Computed values

With r2SCAN+rVV10, we obtain for Cd3Sn2Se2Te3 (space group R3m, no. 160) (on the lattice of Sn2Ge3Se2Te3) an average DOS within approximately ±0.2 eV of the Fermi level of 0.135 states/eV per atom.